r2SCAN gives MnNdN2 in Pmmn, #59 a shear modulus of 111 GPa and a tensile modulus of 274 GPa.

r²SCAN+rVV10 predicts that PbCdO4H2 in P21/c, #14 has a shear modulus of 48 GPa and a tensile modulus of 128 GPa.